Calculated properties

Calculations on the aqueous cleavage of the Si-O bond of Si(OSiH3)(OH)F-OSiH3 (a cluster model of SiO2) by two HF (3 further explicit waters, etchant at 1 mol/L, its parts already together, an alternative to the lowest path found, associative path) with ωB97M-V/C-PCM//B3LYP-D4 (remark: this method missed its lab check) yield a maximum Gibbs energy rise from the reactants or any minimum to a later transition state at 25 °C of 61.8 kJ/mol. Calculations on the wet-etch step in which H3PO4 and H3O⁺ in water jointly break the Si-N bond of the SiCN cluster model Si(CH2SiH3)(OH)2-NHSiH3 (reactants plus 3 explicit H2O, preformed etchant complex conc. 1 M, associative mechanism) with r2SCAN-D4/SMD//B3LYP-D4 (remark: this method missed its lab check; ωB97M-V's Si-N barriers are far below those from measured etch rates) yield a maximum Gibbs energy rise from the reactants or any minimum to a later transition state at 25 °C of 40.4 kJ/mol and a log10 of the per-bond transition state theory rate in s⁻¹ at 25 °C with 1 M preformed etchant complex of 5.7. With PBE0-D3(BJ)/SMD//B3LYP-D4, we obtain for aqueous-phase scission of the zirconium–oxygen bond in ZrF3-OZr(OH)3 (a molecular model for ZrO2) by H3PO4 (3 additional explicit water molecules, 1 M etchant, alternative to the lowest pathway found, incoming group binds to the metal first) (remark: this method missed its lab check; the metal has fewer neighbors than in many solids, so may react far more easily than its film; the metal may hold too few waters; ωB97M-V's barriers on metals are below measured ones; forms with a further bridge, which can be much lower, were left out) a maximum Gibbs energy rise from the reactants or any minimum to a later transition state at 25 °C of 38.3 kJ/mol. With LC-ωPBE-D3(BJ)/SMD//B3LYP-D4, we obtain for Si(OSiH3)2(SiH3)-H + H2O (aq, NH3-assisted), Si-H bond cleavage (native oxide of Si cluster) (with 3 extra explicit water molecules and 1 M etchant, via an associative route) (remark: this method missed its lab check) a maximum Gibbs energy rise from the reactants or any minimum to a later transition state at 25 °C of 63.1 kJ/mol and a log10 of the Eyring rate constant per bond (s⁻¹) at 25 °C and 1 M etchant of 1.7. Calculations on the aqueous oxidation of the Si-Ge bond of SiH(GeH3)(OH)-GeH3 (a cluster model of SiGe) by peracetic acid with HF (3 further explicit waters, etchant at 1 mol/L, its parts already together, an alternative to the lowest path found, multistep oxidation) with PBE0-D3(BJ)/SMD//B3LYP-D4 (remark: this method missed its lab check; ωB97M-V's barriers for Ge and SiGe are far above those from measured etch rates) yield a maximum Gibbs energy rise from the reactants or any minimum to a later transition state at 25 °C of 74.6 kJ/mol. Calculations on the aqueous cleavage of the Si-N bond of SiF3-NHSi(NH2)3 (a cluster model of silicon nitride) by OH⁻ (3 further explicit waters, etchant at 1 mol/L, associative path) with r2SCAN-D4/SMD//B3LYP-D4 (remark: this method missed its lab check; ωB97M-V's Si-N barriers are far below those from measured etch rates) yield a maximum Gibbs energy rise from the reactants or any minimum to a later transition state at 25 °C of 49.0 kJ/mol and a log10 of the Eyring rate constant per bond (s⁻¹) at 25 °C and 1 M etchant of 4.2. Calculations on HF2⁻-induced Si–O bond scission in Si(CH3)(OH)2–OSiH3 (low-k OSG cluster model) in aqueous solution (4 additional explicit water molecules, 1 M etchant, associative pathway, not the lowest path found) with PBE0-D3(BJ)/SMD//B3LYP-D4 (remark: this method missed its lab check) yield a maximum Gibbs energy rise from the reactants or any minimum to a later transition state at 25 °C of 59.8 kJ/mol. Calculations on aqueous-phase scission of the cadmium–sulfur bond in Cd(OH)(H2O)2-SH (a molecular model for CdS) by H3PO4 (3 additional explicit water molecules, 1 M etchant, alternative to the lowest pathway found, incoming group binds to the metal first) with ωB97M-V/SMD//B3LYP-D4 (remark: this method missed its lab check; the metal has fewer neighbors than in many solids, so may react far more easily than its film; the metal may hold too few waters; ωB97M-V's barriers on metals are below measured ones) yield a maximum Gibbs energy rise from the reactants or any minimum to a later transition state at 25 °C of 56.8 kJ/mol. Calculations on Si–Si bond rupture in aqueous medium with HF2⁻ as the etching species (silicon represented by the cluster SiH2(SiH3)–SiH3) (with 4 extra explicit water molecules and 1 M etchant, via a direct route with no adduct, other than the lowest route identified) with ωB97M-V/SMD//B3LYP-D4 (remark: this method missed its lab check) yield a maximum Gibbs energy rise from the reactants or any minimum to a later transition state at 25 °C of 105.3 kJ/mol. Calculations on the aqueous cleavage of the Si-N bond of Si(OPO(OH)2)(OH)2-NHSiH3 (a cluster model of nitride in phosphoric acid) by H2PO4⁻ (3 further explicit waters, etchant at 1 mol/L, associative path) with PBE0-D3(BJ)/SMD//B3LYP-D4 (remark: this method missed its lab check; ωB97M-V's Si-N barriers are far below those from measured etch rates) yield a maximum Gibbs energy rise from the reactants or any minimum to a later transition state at 25 °C of 39.0 kJ/mol and a log10 of the Eyring rate constant per bond (s⁻¹) at 25 °C and 1 M etchant of 6.0. Calculations on the aqueous cleavage of the Ga-O bond of Ga(OH)2(H2O)-OGa(OH)2(H2O) (a cluster model of Ga2O3) by H3PO4 (3 further explicit waters, etchant at 1 mol/L, a path on which the metal first binds the new group) with r2SCAN-D4/SMD//B3LYP-D4 (remark: this method missed its lab check; the metal has fewer neighbors than in many solids, so may react far more easily than its film; the metal may hold too few waters; ωB97M-V's barriers on metals are below measured ones; forms with a further bridge, which can be much lower, were left out) yield a maximum Gibbs energy rise from the reactants or any minimum to a later transition state at 25 °C of 24.9 kJ/mol and a log10 of the Eyring rate constant per bond (s⁻¹) at 25 °C and 1 M etchant of 8.4.